Tl2PbZrSe4 in C2/c was studied in HSE06, where its calculated band gap equals 1.15 eV. Within r2SCAN, BaIn2P2 in P63/mmc is found to have a ΔEf of -0.77 eV atom⁻¹. Within PBEsol, La4Ru in I41/amd is found to have an atomic volume of 32.3 Å^3/atom. Within r2SCAN, Nb2Fe3Ga in P63/mmc is found to have an atomic volume of 13.9 Å^3/atom. Within r2SCAN, tau-Ni21Sn2B6 is found to have a minimum swap energy ΔE_swap over pairs of unlike atoms of 1.59 eV. orthorhombic FeSi2 was studied in r2SCAN, where its magnetic moment equals 0.00 Bohr magnetons per atom. Within the study of doping limits (r2SCAN, against HSE06's band edges), PbGa2O5 in Cmcm is found to have an n-type doping limit (E_CBM − EF) of 0.26 eV and an EF − EV at the p-type doping limit of 1.50 eV. Within r2SCAN, schafarzikite-type ZnSb2O4(100) surface is found to have a specific surface energy of 0.37 J m⁻².